Computed values

* Co4CuPt3Ni6 (P1): EAM (force field) polycrystalline shear wave velocity 2.240 km/s, θ_D from elastic constants 331.9 K
* γ-MnO2 (C2/m), (001) face, slab thickness = 6.0 Å: r2SCAN+rVV10 (remark: not the ground state) largest local magnetic moment (spin contribution) 2.661 Bohr magnetons
* Cs4RuO4 (C2/m), (010) surface, 9.9 Å film: HSE06 hybrid DFT largest local magnetic moment (spin contribution) 1.149 Bohr magnetons
* Ba3SrNb2O9 (P-3m1), yttrium dopant on a barium site (12-fold site), 1 in every 9 substituted: GGA-PBEsol substitution energy 0.99 eV
* LaCoNiGa5 (Imm2): r2SCAN meta-GGA density 7.469 g cm⁻³, average nearest-neighbor distance ⟨d_NN⟩ 2.438 Å, lattice parameter a 4.015 Å, unit cell dimension b 6.861 Å, c-axis length 9.768 Å, average distance from Co to its 7 nearest neighbors 2.417 Å
* Au3Ag7Al (P3), neutral Ag vacancy (next to 9 Ag and 3 Au), 33-atom cell, from the pure elements: GGA-PBEsol formation enthalpy 0.78 eV
* Fe3CoPt2Ni6 (Pm): MACE-MPA-0 (machine-learned potential) polycrystalline shear wave velocity 2.819 km/s, θ_D from elastic constants 408.7 K
* Ca2Ir4NiP3 (P-4m2), neutral oxygen at an interstitial site, 30 atoms per supercell, pure elements as reference: GGA-PBEsol formation enthalpy -0.84 eV